Relaxed structures from a DFT study of the reaction Mg-O + NH3 → Mg-NH2 + H-O of one molecule with one Mg-O bond in amorphous CaMgSi2O6

They can include metastable forms, forms that only their symmetry keeps from distorting, and reference structures, such as a clean host or a free molecule. Many lattices were held, and may come from another functional. Learned potentials proposed many of the starting structures, and made any amorphous part.

A cell of the film with the gas or its products, at a minimum along the reaction's path (11 Ca, 3 H, 11 Mg, 1 N, 66 O and 22 Si atoms), relaxed in r2SCAN+rVV10:
114
Lattice="11.6196 -0.3585 -0.2594 -0.3562 11.3331 -0.1725 -0.2551 -0.1723 10.9692" pbc="T T T"
O 8.627 7.41 -0.293
O 10.838 8.998 -0.175
Mg 3.994 7.736 -0.055
Si 3.118 5.05 -0.045
Si 7.485 10.548 0.042
O 11.017 6.475 0.094
Ca 4.315 0.167 0.302
O 2.209 6.292 0.368
Si 10.059 7.756 0.497
O 2.698 9.194 0.551
Ca 10.754 -0.319 0.723
O 6.491 -0.123 0.741
Si 1.61 2.454 0.74
O 4.352 5.018 1.009
O 8.693 5.014 1.221
O 8.394 9.93 1.205
O 2.511 1.256 1.278
O 8.042 2.394 1.529
Mg 0.733 6.325 1.661
O 0.889 3.409 1.834
Si 7.977 3.925 2.143
O 9.744 7.716 2.089
O 4.115 7.882 2.114
Si 2.669 8.759 2.127
O 6.351 4.061 2.328
Mg 7.027 0.843 2.475
Si 4.862 4.546 2.459
O 1.453 7.83 2.644
Mg 8.042 8.691 2.628
O 11.355 5.008 2.807
O 6.649 7.44 2.797
O 5.117 0.959 2.855
Mg 9.536 5.915 2.897
Mg 2.177 0.324 2.973
O 0.251 0.412 2.957
O 3.923 3.368 3.018
O 2.8 10.019 3.123
Si 0.221 3.841 3.255
Si 5.165 7.311 3.256
O 10.804 2.327 3.481
O 6.805 10.519 3.504
O 8.573 4.342 3.615
O 4.746 5.744 3.572
Si 4.424 2.036 3.829
H 8.792 2.269 3.755
Si 11.139 0.756 3.962
O 9.706 0.038 4.182
N 7.95 1.906 4.205
O 3.108 1.266 4.4
H 7.358 2.72 4.358
O 1.429 3.873 4.353
Ca 4.557 10.586 4.473
O 4.704 8.113 4.63
O 8.509 9.043 4.581
Si 8.007 10.634 4.572
O 9.914 6.768 4.81
Ca 0.618 7.806 4.77
H 8.314 1.655 5.124
O 5.367 2.442 5.073
Si 9.587 8.194 5.51
O 0.414 1.13 5.552
O 10.953 9.005 5.665
Si 1.457 4.712 5.756
Ca 9.033 4.722 5.823
O 1.848 6.256 5.784
Mg 2.133 1.961 5.89
Ca 5.485 4.593 5.86
O 7.202 6.11 5.997
O 7.886 -0.08 6.146
Si 4.634 7.864 6.262
Mg 6.519 1.411 6.419
O -0.065 4.541 6.384
O 2.511 3.828 6.628
O 3.364 8.83 6.656
O 7.435 3.307 6.766
O 4.438 6.391 6.839
O 6.08 8.45 6.786
O 5.045 0.214 6.88
O 8.731 8.111 6.942
Si 7.279 7.33 6.995
Ca 0.099 11.07 7.224
O 2.578 0.909 7.523
Mg 2.738 6.108 7.833
O 5.261 3.736 7.994
Si -0.192 4.8 8.035
O 9.922 4.918 7.968
Si 4.041 0.396 8.131
Si 2.724 9.047 8.181
O 1.156 9.319 8.193
Ca 8.389 -0.348 8.288
O 10.503 0.555 8.349
Si 6.779 3.154 8.259
O 0.92 5.843 8.537
O 7.069 6.803 8.545
O 7.069 1.577 8.569
Ca 3.088 3.011 8.641
O 0.181 3.301 8.677
O 3.557 10.296 8.805
O 3.019 7.721 9.048
Si 10.851 1.863 9.233
O 4.309 1.349 9.415
Mg 5.553 5.277 9.354
O 3.566 5.12 9.492
O 7.136 3.97 9.632
O 6.937 9.255 9.786
O 9.67 2.662 9.944
Ca 0.669 7.812 9.924
Si 6.972 7.627 9.978
Ca 9.155 4.908 10.088
O 8.56 0.132 10.484
Mg 7.911 2.026 10.504
O 5.605 7 10.542
O 0.222 1.621 10.728
O 2.212 3.377 10.823

A cell of the film with the gas or its products, at a minimum along the reaction's path (11 Ca, 3 H, 11 Mg, 1 N, 66 O and 22 Si atoms), relaxed in r2SCAN+rVV10:
114
Lattice="11.6196 -0.3585 -0.2594 -0.3562 11.3331 -0.1725 -0.2551 -0.1723 10.9692" pbc="T T T"
O 8.557 7.281 -0.253
O 10.746 8.918 -0.217
Si 3.088 5.098 -0.09
Mg 3.959 7.799 -0.093
O 10.993 6.382 0.028
Si 7.44 10.461 0.014
Ca 4.19 0.21 0.27
O 2.201 6.351 0.333
O 6.017 11.034 0.446
Si 10.035 7.64 0.456
O 2.643 9.252 0.518
Ca 10.359 10.972 0.461
Si 1.533 2.561 0.709
O 4.328 5.03 0.951
O 8.313 9.908 1.238
O 2.383 1.35 1.285
O 8.797 4.723 1.301
O 7.929 2.191 1.607
Mg 0.711 6.276 1.616
O 0.881 3.639 1.756
O 9.756 7.571 2.055
O 4.058 7.922 2.075
Si 2.601 8.787 2.088
Si 7.954 3.714 2.236
O 6.347 4.073 2.209
Mg 6.797 0.718 2.274
Si 4.873 4.581 2.397
O 4.912 1.006 2.51
O 1.384 7.838 2.56
Mg 8.144 8.566 2.579
O 6.603 7.54 2.738
O 0.161 0.348 2.869
Mg 2.105 0.345 2.942
O 11.359 5.09 2.905
Mg 9.454 5.756 2.929
O 3.908 3.445 3.012
O 2.706 10.032 3.108
Si 0.217 3.906 3.229
Si 5.126 7.366 3.206
O 10.826 2.346 3.306
O 4.77 5.785 3.501
Si 4.421 2.03 3.648
O 6.6 10.865 3.645
O 8.486 4.103 3.722
Si 11.057 0.785 3.817
O 9.539 0.237 4.009
O 3.135 1.284 4.338
O 1.408 3.851 4.343
O 8.433 9.181 4.474
Si 7.941 10.779 4.527
Ca 0.43 7.694 4.62
O 4.672 8.149 4.59
Ca 4.372 10.63 4.561
O 9.7 6.798 4.724
O 5.537 2.31 4.779
H 9.274 2.23 5.152
O 0.368 1.125 5.402
Si 9.457 8.241 5.42
O 10.86 8.989 5.568
Si 1.482 4.782 5.701
O 1.874 6.322 5.656
Mg 2.088 2.014 5.774
Ca 5.421 4.516 5.813
Ca 8.916 4.679 5.902
H 10.67 2.143 5.987
O 7.084 6.113 5.952
N 9.694 2.416 6.064
O 7.967 0.028 6.151
Si 4.573 7.866 6.212
Mg 6.551 1.448 6.264
O -0.024 4.693 6.356
O 2.529 3.874 6.554
O 3.325 8.868 6.598
H 9.267 1.765 6.712
O 7.23 3.306 6.781
O 4.389 6.389 6.779
O 8.609 8.166 6.848
O 5.999 8.458 6.789
O 5.023 0.33 6.852
Si 7.191 7.326 6.953
Ca 0.05 11.053 7.114
O 2.519 0.942 7.417
Mg 2.728 6.147 7.813
O 5.115 3.696 8.006
Si -0.217 4.853 8.004
O 9.918 5.007 7.991
Si 3.978 0.465 8.079
Si 2.676 9.09 8.121
O 1.103 9.34 8.138
Ca 7.94 10.936 8.114
O 10.485 0.515 8.343
Si 6.62 3.092 8.283
O 0.932 5.844 8.533
O 7.063 6.765 8.502
O 7 1.542 8.616
Ca 2.947 3.049 8.596
O 0.104 3.311 8.604
O 3.5 10.35 8.726
O 2.989 7.775 9.002
Si 10.789 1.867 9.182
Mg 5.478 5.25 9.337
O 4.174 1.398 9.389
O 3.514 5.162 9.443
O 7.019 3.939 9.637
O 7.005 9.179 9.737
O 9.561 2.623 9.858
Si 6.954 7.558 9.944
Ca 0.633 7.796 9.874
Ca 9.072 4.83 10.085
O 8.496 0.082 10.487
Mg 7.841 1.975 10.513
O 5.556 6.993 10.488
O 0.136 1.709 10.725
O 2.155 3.436 10.763

A cell of the film with the gas or its products, at a minimum along the reaction's path (11 Ca, 3 H, 11 Mg, 1 N, 66 O and 22 Si atoms), relaxed in r2SCAN+rVV10:
114
Lattice="11.6196 -0.3585 -0.2594 -0.3562 11.3331 -0.1725 -0.2551 -0.1723 10.9692" pbc="T T T"
O 8.599 7.366 -0.259
Mg 3.998 7.746 -0.161
O 10.81 8.979 -0.201
Si 3.127 5.039 -0.064
O 11.054 6.456 0.016
Si 7.447 10.52 0.14
Ca 4.335 0.121 0.169
O 2.698 9.212 0.449
O 2.289 6.279 0.453
Si 10.076 7.704 0.458
Ca 10.368 10.984 0.576
Si 1.662 2.422 0.735
O 4.548 4.936 0.789
O 6.465 -0.132 0.856
O 2.591 1.212 1.189
O 8.786 4.897 1.328
O 8.372 9.843 1.254
O 8.061 2.314 1.645
Mg 0.747 6.366 1.637
O 0.995 3.364 1.864
O 4.145 7.929 1.996
Si 2.698 8.795 2.032
O 9.825 7.598 2.061
Si 8.04 3.831 2.268
Si 4.907 4.529 2.346
O 6.41 4.08 2.384
Mg 8.099 8.463 2.533
Mg 7.015 0.886 2.634
O 1.473 7.893 2.573
O 3.887 3.349 2.737
O 6.629 7.346 2.744
Mg 2.225 0.327 2.888
O 0.32 0.429 2.888
O 5.13 1.008 3.047
O -0.171 5.363 3.044
Mg 9.622 5.811 2.955
O 2.859 10.049 3.027
Si 0.281 3.83 3.242
Si 5.129 7.293 3.161
O 10.824 2.342 3.402
O 4.624 5.745 3.399
O 6.761 10.484 3.597
O 8.633 4.244 3.732
O 9.682 0.051 3.839
Si 11.143 0.776 3.848
Si 4.298 2.159 3.794
O 2.972 1.381 4.311
H 8.652 1.957 4.395
H 7.319 2.74 4.443
O 1.419 3.854 4.42
O 8.628 8.982 4.399
Si 8.14 10.549 4.385
Ca 4.565 10.605 4.434
O 4.679 8.102 4.532
N 7.659 1.78 4.553
Ca 0.674 7.858 4.7
O 9.978 6.732 4.813
O 5.052 2.808 5.058
Si 9.649 8.184 5.443
O 0.307 1.139 5.51
O 10.999 9.021 5.591
Mg 2.037 2.048 5.828
Si 1.397 4.758 5.789
O 1.787 6.297 5.774
H 8.351 0.79 5.87
Ca 8.986 4.723 5.903
O 7.202 6.205 5.935
O 8.45 -0.189 6.106
Mg 6.357 1.811 6.143
Ca 5.464 4.733 6.051
Si 4.611 7.931 6.169
O -0.119 4.565 6.419
O 3.34 8.921 6.527
O 2.443 3.906 6.692
O 6.061 8.537 6.682
O 5.165 0.382 6.788
O 4.37 6.495 6.787
O 8.734 8.216 6.827
O 7.326 3.444 6.918
Si 7.283 7.435 6.924
Ca 0.042 11.111 7.178
O 2.622 0.937 7.396
Mg 2.716 6.124 7.816
Si 4.094 0.462 8.015
O 9.887 4.898 8.034
Si -0.22 4.82 8.076
Si 2.729 9.11 8.078
O 5.204 3.718 8.193
O 1.169 9.415 8.151
Ca 8.32 -0.299 8.383
O 10.474 0.574 8.391
Si 6.727 3.141 8.409
O 0.881 5.891 8.544
O 7.159 6.948 8.473
Ca 3.009 3.004 8.633
O 3.644 10.328 8.647
O 7.115 1.589 8.693
O 0.17 3.319 8.718
O 3.005 7.784 8.955
Si 10.853 1.867 9.282
O 4.294 1.357 9.351
O 3.477 5.163 9.449
O 7.11 3.917 9.812
Mg 5.45 5.042 9.819
Si 6.975 7.619 9.942
Ca 0.669 7.88 9.866
O 6.886 9.259 9.856
O 9.687 2.643 10.04
Ca 9.146 4.864 10.158
O 5.615 6.956 10.494
O 8.535 0.098 10.578
Mg 7.937 2.006 10.623
O 0.249 1.607 10.741
O 2.227 3.372 10.819

A cell of the film with the gas or its products, at a minimum along the reaction's path (11 Ca, 3 H, 11 Mg, 1 N, 66 O and 22 Si atoms), relaxed in r2SCAN+rVV10:
114
Lattice="11.088 0.1315 -0.0859 0.1292 11.3182 0.2728 -0.0881 0.2735 10.9862" pbc="T T T"
Ca 3.588 3.976 0.182
O 11.088 6.521 0.202
Si 8.828 8.681 0.15
O 2.73 0.282 0.349
O 8.521 7.127 0.589
Ca 7.028 5.284 0.698
H 8.796 0.264 0.756
O 5.093 7.939 0.825
O 1.997 8.995 0.883
O 5.481 10.556 1
O 9.261 4.762 1.081
Mg 1.83 6.355 1.136
O 9.923 9.191 1.114
O 6.677 2.818 1.333
O 1.615 4.393 1.313
Si 9.837 6.289 1.259
Mg 4.049 0.923 1.569
O 4.967 5.11 1.739
N 8.619 0.282 1.755
Si 5.298 9.144 1.915
H 8.627 1.264 2.025
H 7.788 11.274 2.169
O 2.982 2.456 2.423
Si 2.351 8.879 2.531
Si 1.724 3.471 2.644
O 3.874 9.446 2.619
O 0.285 2.598 2.801
O 10.22 6.418 2.805
O 2.145 7.307 2.784
O 5.52 0.98 2.881
Si 6.434 2.301 2.905
O 6.447 8.963 2.982
Ca 10.25 10.052 3.052
Si 5.539 4.988 3.235
O 7.136 5.345 3.286
Ca 9.211 4.254 3.39
O 1.403 9.83 3.367
O 7.921 2.311 3.491
O 5.472 3.393 3.676
O 1.686 4.475 3.912
O 10.581 0.525 4.178
Si 0.157 1.864 4.302
O 4.804 5.843 4.415
Ca 0.759 6.626 4.434
Ca 3.911 1.657 4.471
Mg 8.627 1.041 4.793
Mg 6.86 9.441 4.778
O 8.586 10.371 4.93
O 1.6 1.825 5.016
O 10.091 2.808 5.023
O 10.65 8.661 4.955
O 3.522 10.834 5.111
O 3.815 8.126 5.253
Ca 1.291 10.526 5.488
Mg 2.18 3.896 5.643
Ca 7.302 5.985 5.595
Si 4.123 6.562 5.714
Si 9.331 9.129 5.74
O 6.769 1.286 5.77
O 8.037 8.145 5.903
Si 4.049 9.588 5.926
O 3.88 3.157 6.121
O 2.686 5.917 6.134
O 9.425 5.258 6.203
O 5.602 9.76 6.356
O 6.572 4.099 6.645
Si 6.905 2.547 6.793
Mg 10.066 3.457 6.822
O 5.281 6.616 6.86
O 10 9.742 7.148
O 1.052 3.662 7.217
O 3.023 9.608 7.237
O 8.39 2.361 7.427
Mg 6.17 11.332 7.502
Si 4.254 3.026 7.653
O 5.6 2.052 7.826
Si 9.392 5.753 7.784
O 7.876 6.279 8.102
O 10.699 6.65 8.075
Ca 6.522 8.15 8.053
O 7.588 10.187 8.091
O 3.016 2.03 8.289
Ca 1.986 5.803 8.324
Mg 6.05 5.221 8.362
Si 9.117 10.132 8.447
Si 1.53 2.778 8.48
O 4.232 4.351 8.554
O 0.485 1.545 8.656
O 9.694 4.383 8.68
Si 2.824 9.101 8.761
O 1.637 8.071 8.9
O 9.622 11.496 9.095
Mg 8.465 3.008 9.248
O 4.229 8.447 9.271
O 5.373 11.01 9.367
Mg 10.998 7.829 9.509
O 9.375 8.918 9.565
O 2.486 10.481 9.59
Mg 3.705 0.782 9.66
Si 10.536 1.049 9.675
O 1.665 3.785 9.717
O 6.775 3.749 9.895
O 5.75 6.519 9.928
O 6.973 1.142 10.43
O 9.788 2.22 10.442
Si 4.503 7.358 10.513
O 3.139 6.505 10.711
Si 6.339 10.992 10.651
O 4.626 2.213 10.826
Si 6.208 2.55 10.83
Ca 10.85 4.211 10.818
O 7.371 9.763 10.827
O 0.333 11.202 11.002
Si 1.844 10.688 11.114

A cell of the film with the gas or its products, at a minimum along the reaction's path (11 Ca, 3 H, 11 Mg, 1 N, 66 O and 22 Si atoms), relaxed in r2SCAN+rVV10:
114
Lattice="11.088 0.1315 -0.0859 0.1292 11.3182 0.2728 -0.0881 0.2735 10.9862" pbc="T T T"
Ca 3.663 4.078 0.122
Si 8.636 8.956 0.334
O 2.66 0.293 0.375
Ca 7.188 5.414 0.648
O 4.896 8.087 0.639
O 8.623 7.349 0.663
Mg 1.852 6.561 0.862
O 1.649 4.624 1.144
Si 10.018 6.541 1.149
O 1.825 9.023 1.067
O 5.525 10.598 1.061
O 6.79 2.943 1.208
O 9.46 5.007 1.182
Mg 4.027 1.063 1.459
O 9.088 9.873 1.504
O 5.131 5.289 1.623
Si 5.239 9.125 1.853
O 3.035 2.681 2.203
O 0.335 2.835 2.502
Si 1.781 3.693 2.456
O 10.613 7.073 2.529
O 2.584 7.134 2.57
Si 2.486 8.722 2.596
O 3.849 9.582 2.576
O 5.473 1.219 2.715
Si 6.479 2.474 2.776
O 6.269 8.615 2.927
Si 5.647 5.157 3.14
H 8.058 10.511 3.147
O 7.266 5.442 3.223
Ca 10.397 9.429 3.182
O 10.868 0.48 3.264
Ca 9.271 4.24 3.4
H 6.799 11.358 3.44
O 7.906 2.4 3.495
O 5.516 3.562 3.552
Si 0.295 1.804 3.794
O 1.723 4.545 3.827
O 1.492 9.189 3.752
N 7.586 10.947 3.959
Mg 9.038 0.817 4.204
Ca 1.159 6.746 4.346
Ca 3.961 1.733 4.358
O 4.937 5.982 4.355
O 1.675 1.761 4.626
O 10.214 2.48 4.729
Mg 6.732 9.305 4.701
H 6.82 0.849 4.879
O 3.582 10.884 5.057
O 10.624 8.031 5.23
O 3.828 8.156 5.317
O 9.863 10.48 5.45
Ca 1.288 10.742 5.364
Ca 7.402 6.074 5.513
O 6.28 1.301 5.582
Mg 2.175 3.893 5.553
Si 4.231 6.591 5.699
O 8.049 8.383 5.848
Si 4.017 9.651 5.948
O 9.456 5.052 5.995
Si 9.59 8.967 5.982
O 3.866 3.154 6.07
O 2.813 5.883 6.09
O 6.586 4.128 6.448
O 5.565 9.768 6.43
Mg 10.056 3.204 6.532
Si 6.822 2.572 6.574
O 5.416 6.644 6.813
O 1.005 3.383 7.042
O 8.293 2.171 7.07
O 2.926 9.775 7.21
Si 4.284 3.061 7.6
Si 9.477 5.524 7.597
O 9.977 9.138 7.614
Mg 6.1 11.329 7.569
O 5.647 2.091 7.718
O 8.019 6.221 7.922
O 10.789 6.36 8.019
Ca 6.635 8.205 7.996
O 7.671 10.336 8.1
O 3.081 2.087 8.272
Mg 6.16 5.234 8.274
Ca 2.059 5.887 8.306
Si 1.56 2.787 8.429
O 9.66 4.105 8.421
O 4.337 4.394 8.479
Si 9.167 10.193 8.574
Si 2.776 9.128 8.696
O 1.582 8.102 8.802
O 9.821 11.635 8.847
O 0.744 1.481 8.899
Mg 8.456 2.71 9.002
O 4.223 8.441 9.046
Mg 10.806 7.911 9.131
O 5.287 11.099 9.385
O 1.677 3.923 9.554
Mg 3.6 0.807 9.662
Si 10.601 1.045 9.716
O 6.885 3.69 9.729
O 2.487 10.396 9.702
O 5.871 6.625 9.839
O 9.478 9.28 9.933
Si 4.545 7.416 10.335
O 7.017 1.113 10.425
O 9.785 2.228 10.379
O 3.201 6.526 10.484
O 7.124 9.631 10.628
Si 6.285 2.575 10.745
Ca 10.816 4.299 10.671
Si 6.277 11.013 10.651
O 4.686 2.258 10.759
O 11.011 6.97 10.907
O 0.244 11.097 11.04
Si 1.783 10.661 11.189

A cell of the film after the reaction (11 Ca, 3 H, 11 Mg, 1 N, 66 O and 22 Si atoms), relaxed in r2SCAN+rVV10:
114
Lattice="11.088 0.1315 -0.0859 0.1292 11.3182 0.2728 -0.0881 0.2735 10.9862" pbc="T T T"
Ca 3.663 4.071 0.119
Si 8.634 8.958 0.34
O 2.664 0.293 0.366
Ca 7.188 5.414 0.646
O 4.9 8.08 0.641
O 8.619 7.352 0.671
Mg 1.863 6.559 0.853
O 1.841 9.018 1.046
O 1.649 4.622 1.14
O 5.522 10.596 1.059
O 6.79 2.944 1.206
O 9.46 5.01 1.18
Si 10.013 6.546 1.164
Mg 4.03 1.059 1.454
O 9.085 9.877 1.508
O 5.132 5.287 1.621
Si 5.242 9.123 1.853
O 3.035 2.677 2.198
O 0.336 2.833 2.502
Si 1.782 3.69 2.452
O 2.575 7.135 2.566
O 10.583 7.067 2.559
Si 2.484 8.724 2.583
O 3.852 9.577 2.575
O 5.475 1.216 2.711
Si 6.479 2.473 2.774
O 6.275 8.617 2.926
Si 5.646 5.154 3.138
H 8.06 10.536 3.146
O 7.264 5.439 3.224
Ca 10.385 9.436 3.192
O 10.857 0.483 3.271
Ca 9.274 4.241 3.39
O 7.906 2.403 3.494
O 5.514 3.559 3.55
H 6.79 11.357 3.453
O 1.484 9.203 3.727
Si 0.292 1.806 3.797
O 1.726 4.544 3.823
N 7.584 10.952 3.967
Mg 9.033 0.827 4.216
Ca 1.159 6.748 4.344
Ca 3.959 1.73 4.354
O 4.931 5.978 4.351
O 1.672 1.757 4.629
O 10.214 2.492 4.729
Mg 6.747 9.299 4.7
H 6.82 0.84 4.877
O 3.582 10.88 5.054
O 10.668 8.066 5.256
O 3.822 8.152 5.308
Ca 1.286 10.732 5.361
Mg 2.174 3.891 5.55
Ca 7.404 6.069 5.514
O 9.857 10.497 5.465
O 6.278 1.296 5.578
Si 4.229 6.588 5.694
O 8.072 8.378 5.843
Si 4.019 9.645 5.94
O 9.461 5.066 6.004
Si 9.605 8.98 5.995
O 3.865 3.151 6.065
O 2.811 5.881 6.09
O 6.584 4.125 6.444
O 5.568 9.758 6.421
Mg 10.055 3.212 6.533
Si 6.82 2.568 6.569
O 5.415 6.643 6.808
O 1.005 3.393 7.042
O 8.293 2.169 7.061
O 2.931 9.765 7.204
Si 4.282 3.058 7.595
Si 9.472 5.525 7.61
O 9.987 9.151 7.627
Mg 6.1 11.323 7.562
O 5.644 2.088 7.714
O 8.012 6.22 7.927
Ca 6.634 8.199 7.999
O 10.779 6.358 8.052
O 7.667 10.326 8.099
O 3.077 2.085 8.267
Mg 6.16 5.227 8.272
Ca 2.055 5.882 8.303
Si 1.556 2.785 8.426
O 9.652 4.099 8.422
O 4.335 4.39 8.476
O 9.664 0.33 8.594
Si 9.162 10.197 8.583
Si 2.78 9.125 8.692
O 1.587 8.098 8.807
O 0.731 1.48 8.883
Mg 8.46 2.69 9.001
O 4.227 8.442 9.049
Mg 10.811 7.921 9.148
O 5.29 11.098 9.381
O 1.675 3.916 9.555
Mg 3.605 0.808 9.655
Si 10.6 1.05 9.721
O 6.889 3.684 9.723
O 2.489 10.402 9.687
O 5.873 6.622 9.837
O 9.478 9.285 9.942
Si 4.549 7.412 10.335
O 7.019 1.111 10.424
O 9.795 2.235 10.391
O 3.206 6.519 10.479
O 7.122 9.63 10.631
Si 6.277 11.012 10.65
Si 6.287 2.574 10.742
Ca 10.813 4.307 10.666
O 4.689 2.255 10.755
O 11.015 6.989 10.932
O 0.249 11.095 11.034
Si 1.789 10.661 11.176

A cell of the film after the gas was taken out (11 Ca, 11 Mg, 66 O and 22 Si atoms), relaxed in r2SCAN+rVV10:
110
Lattice="11.088 0.1315 -0.0859 0.1292 11.3182 0.2728 -0.0881 0.2735 10.9862" pbc="T T T"
Ca 3.621 3.946 0.195
Si 8.647 8.843 0.173
O 2.669 0.29 0.347
O 11.129 6.676 0.289
Ca 7.038 5.288 0.701
O 8.604 7.29 0.697
O 5.016 7.865 0.89
O 1.993 8.963 0.877
O 9.281 4.847 1.005
O 5.419 10.477 0.96
Mg 1.876 6.358 1.16
O 9.219 9.86 1.189
O 6.69 2.769 1.306
O 1.619 4.402 1.309
Si 9.865 6.351 1.288
Mg 4.037 0.882 1.551
O 4.991 5.047 1.768
Si 5.252 9.106 1.933
O 2.999 2.459 2.411
Si 2.318 8.886 2.536
Si 1.741 3.475 2.636
O 3.832 9.465 2.632
O 5.503 0.911 2.849
O 0.297 2.605 2.781
O 10.207 6.41 2.844
O 2.113 7.322 2.823
Si 6.488 2.181 2.854
O 6.389 8.905 3.006
Ca 10.191 10.141 3.061
Ca 9.198 4.129 3.238
Si 5.588 4.907 3.255
O 7.183 5.293 3.273
O 1.337 9.864 3.307
O 8 2.112 3.355
O 5.58 3.305 3.677
O 1.707 4.464 3.917
O 10.561 0.552 4.159
Si 0.158 1.885 4.286
O 4.855 5.766 4.443
Ca 3.946 1.642 4.454
Ca 0.733 6.596 4.468
Mg 8.626 1.053 4.833
Mg 6.866 9.448 4.764
O 10.658 8.697 4.94
O 8.601 10.383 4.931
O 1.597 1.802 5
O 10.094 2.855 4.986
O 3.519 10.806 5.103
O 3.862 8.097 5.243
Ca 1.302 10.547 5.457
Ca 7.367 6.002 5.574
O 6.752 1.317 5.725
Mg 2.197 3.887 5.654
Si 4.168 6.534 5.722
Si 9.343 9.139 5.753
O 8.051 8.16 5.906
Si 4.067 9.564 5.917
O 3.901 3.145 6.108
O 2.723 5.901 6.152
O 9.479 5.329 6.256
O 5.617 9.771 6.347
O 6.61 4.13 6.621
Si 6.915 2.572 6.756
Mg 10.068 3.502 6.79
O 5.324 6.626 6.87
O 1.039 3.612 7.212
O 3.049 9.578 7.234
O 10.016 9.712 7.18
O 8.414 2.363 7.352
Mg 6.165 11.359 7.479
Si 4.28 3.034 7.643
O 5.634 2.073 7.803
Si 9.406 5.758 7.851
Ca 6.541 8.189 8.101
O 7.624 10.252 8.059
O 7.898 6.302 8.166
O 10.708 6.632 8.218
O 3.041 2.054 8.284
Mg 6.082 5.23 8.352
Ca 2.02 5.826 8.362
Si 1.551 2.785 8.501
O 4.269 4.361 8.539
Si 9.143 10.2 8.46
O 9.688 4.345 8.683
O 0.586 1.523 8.802
Si 2.845 9.096 8.764
O 1.647 8.081 8.909
O 9.662 11.601 9.017
Mg 8.499 2.92 9.219
O 4.242 8.437 9.299
O 5.304 11.047 9.307
Mg 11.003 7.907 9.557
O 2.492 10.471 9.593
Mg 3.659 0.791 9.655
Si 10.55 1.032 9.739
O 1.698 3.835 9.702
O 9.424 9.082 9.686
O 6.812 3.654 9.871
O 5.755 6.495 9.957
O 6.974 1.015 10.474
O 9.815 2.216 10.494
Si 4.499 7.331 10.528
O 7.092 9.519 10.563
Si 6.255 10.917 10.598
O 3.138 6.468 10.697
O 4.641 2.164 10.815
Si 6.238 2.463 10.816
Ca 10.859 4.226 10.782
O 0.284 11.075 11
Si 1.83 10.66 11.108
